HSE06 ΔSCF on r2SCAN geometries predicts that a Ga atom (neighbours O at 1.82, 1.87, 1.99, 2.01 and 2.03 Å; nearest metal In at 3.12 Å; 2.8 Å from the defect) at interstitial H (charge +1; as a hydroxyl; nearest metals Zn at 2.3 Å, In at 2.4 Å, Ga at 2.6 Å, In at 2.6 Å and Ga at 2.8 Å) in amorphous oxide with a metal composition of In:Ga:Zn = 1:2:1 (remark: not checked against measurements; a learned potential made the glass; without the cell's charged background, about 0.2 eV higher per unit of positive charge) has a ΔE<sub>B</sub>(Ga 2p) with respect to the pristine-film Ga average of 0.11 eV. PBEsol ΔSCF on HSE06 geometries predicts that a Ga atom (bonded to 4 O at 1.85 to 1.92 Å and 1 H at 1.95 Å; bonded to the added H; 1.0 Å into the amorphous InGa3Zn2O8 from the interface) at an O vacancy with added 2 H (charge +2; 0.1 Å into the amorphous Al2O3 from the interface) in a stack of a-Al<sub>2</sub>O<sub>3</sub>/a-InGa<sub>3</sub>Zn<sub>2</sub>O<sub>8</sub> stack (remark: atoms' shifts narrowly missed their lab check; one small model of the interface; includes a wider rearrangement of the stack) has a Ga 2p XPS peak shift toward higher binding energy from the average position inside the amorphous InGa<sub>3</sub>Zn<sub>2</sub>O<sub>8</sub> before the defect is introduced of 0.56 eV, an initial-state (IS) core-level shift ΔE<sub>IS</sub> of Ga 2p, with the mean binding energy inside the defect-free amorphous InGa<sub>3</sub>Zn<sub>2</sub>O<sub>8</sub> taken as zero of 0.58 eV and a final-state contribution to the Ga 2p core-level shift relative to the mean line inside defect-free amorphous InGa<sub>3</sub>Zn<sub>2</sub>O<sub>8</sub> of -0.02 eV. r2SCAN ΔSCF gives Be on Al's site next to Ga on Al's site in wurtzite AlN (P63mc) (charge -1, atom: Ga with 4 N at 1.93 to 1.97 Å, part of the defect) (remark: such values missed their lab check, which had only other elements) a ΔE<sub>B</sub>(Ga 2p) relative to Ga_Al (q = 0) of -0.59 eV, an initial-state contribution to the Ga 2p core-level shift relative to substitutional Ga on the Al site in charge state 0 of -0.58 eV and a final-state relaxation contribution to the Ga 2p BE shift (reference: Ga on the Al sublattice at charge 0) of -0.01 eV. HSE06 ΔSCF on r2SCAN geometries predicts that a Ga atom (neighbours O at 1.79, 1.87, 1.87 and 1.94 Å; nearest metal Ga at 3.05 Å) in amorphous oxide with a metal composition of In:Ga:Zn = 5:1:3 (pristine, quenched model 5) (remark: not checked against measurements; a learned potential made the glass) has a ΔE<sub>B</sub>(Ga 2p) with respect to the pristine-film Ga average of 0.14 eV. PBEsol ΔSCF on r2SCAN geometries predicts that Mg<sub>Ga</sub> in 3C-gallium monophosphide (charge -1, atom: Ga with 4 P at 2.32 to 2.37 Å, 3.9 Å from the defect) (remark: such values missed their lab check, which had only other elements; one k-point can split like atoms by about 0.3 eV) has a Ga 2p XPS chemical shift relative to the defect-free host of -0.32 eV. HSE06 ΔSCF on r2SCAN geometries gives a Ga atom (neighbours O at 1.88, 1.91, 1.92, 1.92 and 1.98 Å; nearest metal Ga at 2.90 Å) in amorphous In-Ga-Zn oxide (In:Ga:Zn = 1:4:1) (defect-free, quenched sample 4) (remark: not checked against measurements; a learned potential made the glass) a ΔE<sub>B</sub>(Ga 2p) with respect to the pristine-film Ga average of 0.19 eV. r2SCAN ΔSCF gives a Ga atom (neighbours O at 1.84, 1.87 and 1.87 Å; H at 1.67 Å; nearest metal Ga at 2.98 Å; 1.67 Å from the defect) at an O vacancy holding one H (charge +1; as H on metal; the missing O was bonded to 3 Ga; nearest metals Ga at 1.7 Å, Ga at 2.0 Å, Ga at 2.3 Å, Ga at 3.3 Å and In at 3.5 Å) in non-crystalline In-Ga oxide of metal composition In:Ga = 1:1 (remark: not checked against measurements; a learned potential made the glass; without the cell's charged background, about 0.2 eV higher per unit of positive charge) a ΔE<sub>B</sub>(Ga 2p) with respect to the pristine-film Ga average of 0.20 eV. HSE06 ΔSCF on r2SCAN geometries gives the nearest metal to an H on metal at an O vacancy holding two H (charge +2) in amorphous Ga-Zn oxide (Ga:Zn = 1:2) (remark: not checked against measurements; a learned potential made the glass; without the cell's charged background, about 0.2 eV higher per unit of positive charge) an average Ga 2p chemical shift at 4 gallium sites from the mean gallium binding energy in the defect-free film of 0.44 eV, a lowest shift in Ga 2p core-electron binding energy (ΔCEBE) among 4 gallium sites, measured from the gallium mean in the defect-free film of -0.04 eV and a Ga 2p chemical shift with respect to the average Ga 2p binding energy in the defect-free film, highest of 4 sites where that atom is gallium of 1.04 eV. r2SCAN ΔSCF gives Ga on In's site next to Ti on In's site in bixbyite In2O3 (Ia-3) (charge +1, on the In site with 6 O at 2.13 to 2.23 Å, atom: Ga with 5 O at 1.97 to 2.06 Å, part of the defect) (remark: such values missed their lab check, which had only other elements) a ΔE<sub>B</sub>(Ga 2p) relative to Ga_In (q = 0) of 0.53 eV, an initial-state contribution to the Ga 2p core-level shift relative to substitutional Ga on the In site in charge state 0 of 0.56 eV and a final-state relaxation contribution to the Ga 2p BE shift (reference: Ga on the In sublattice at charge 0) of -0.03 eV. LAK ΔSCF on r2SCAN geometries gives a Ga atom (neighbours O at 1.86, 1.91, 1.94 and 2.26 Å; H at 1.68 Å; nearest metal Zn at 3.02 Å; 1.68 Å from the defect) at an O vacancy with one H 5.5 Å away (charge +1; as H on metal; the missing O was bonded to 1 In and 2 Ga; the metals nearest to the vacant site are Ga at 1.8 Å, Ga at 2.1 Å, In at 2.3 Å, Ga at 2.8 Å and Ga at 3.3 Å) in amorphous oxide with a metal composition of In:Ga:Zn = 2:3:1 (remark: not checked against measurements; a learned potential made the glass; without the cell's charged background, about 0.2 eV higher per unit of positive charge) a ΔE<sub>B</sub>(Ga 2p) with respect to the pristine-film Ga average of 0.45 eV. r2SCAN ΔSCF predicts that a Ga atom (neighbours O at 1.81, 1.84 and 1.90 Å; H at 1.59 Å; nearest metal Zn at 2.95 Å; 1.59 Å from the defect) at an O vacancy holding one H (charge -1; as H on metal; the missing O was bonded to 2 In and 1 Ga; nearest metals In at 1.8 Å, In at 1.8 Å, Ga at 2.1 Å, In at 3.1 Å and Ga at 3.2 Å) in amorphous oxide with a metal composition of In:Ga:Zn = 4:2:3 (remark: not checked against measurements; a learned potential made the glass; it may ionize in a larger cell; metals trap two of the electrons, and in HSE06 such forms are almost never as stable as charge +1; without the cell's charged background, about 0.2 eV higher per unit of positive charge) has a ΔE<sub>B</sub>(Ga 2p) with respect to the pristine-film Ga average of 0.17 eV. r2SCAN ΔSCF gives a Ga atom (with a share of the trapped electrons; neighbours O at 1.87, 1.89 and 1.91 Å; nearest metal Ga at 2.42 Å; 1.61 Å from the defect) at an O vacancy holding one H (charge -1; as H on metal; the missing O was bonded to 2 Ga and 1 Zn; nearest metals Ga at 1.6 Å, Ga at 1.6 Å, Zn at 2.3 Å, Ga at 2.9 Å and Ga at 3.1 Å) in non-crystalline Ga-Zn oxide of metal composition Ga:Zn = 5:1 (remark: not checked against measurements; a learned potential made the glass; metals trap two of the electrons; without the cell's charged background, about 0.2 eV higher per unit of positive charge) a ΔE<sub>B</sub>(Ga 2p) with respect to the pristine-film Ga average of -0.62 eV.